Formula & Symmetry & Case & Functional & Work function [eV] \\
\hline
Hf$_3$P & P4$_2$/n, #86 & (120) surface & DFT-r2SCAN & 3.61 \\
Cu$_2$Pd$_3$Ba & P6/mmm, #191 & (11$\bar{2}$0) surface & DFT-PBEsol & 3.84 \\
Sb$_3$S$_2$ & R$\bar{3}$m, #166 & (10$\bar{1}$4) surface & r2SCAN+rVV10 & 4.69 \\
Bi$_4$Au$_2$Rb & P4$_2$/mnm, #136 & (100) surface & r2SCAN+rVV10 & 3.17 \\
PrFe2GeC & Cmcm & (110) surface & DFT-r2SCAN & 2.80 \\
post-perovskite IrNaO$_3$ & - & (010) surface & r2SCAN+rVV10 & 2.29 \\
Pb$_4$La$_5$ & Pnma, #62 & (010) surface & r2SCAN+rVV10 & 4.18 \\
HfZrOs2 & Fm-3m & (211) surface & r2SCAN+rVV10 & 3.64 \\
In2Te & P-3m1 & (01-11) surface & DFT-r2SCAN & 3.72 \\
AlGe & P$\bar{1}$, #2 & (001) surface & DFT-r2SCAN & 4.13 \\
Y$_2$SiS & I4$_1$/amd, #141 & (100) surface & DFT-r2SCAN & 3.71 \\
Zr2VAl3 & R-3m & (02-21) surface & DFT-r2SCAN & 3.72 \\
Al$_3$Ru$_4$Ti & I4/mmm, #139 & (116) surface & RPBE & 4.29 \\
Ni2MnTe3 & Pmmn & (001) surface & r2SCAN+rVV10 & 4.81 \\
W$_2$B & I4/mcm, #140 & (101) surface & RPBE & 4.23 \\
Zr$_2$ScSi$_2$ & P4/mbm, #127 & (100) surface & DFT-r2SCAN & 3.55 \\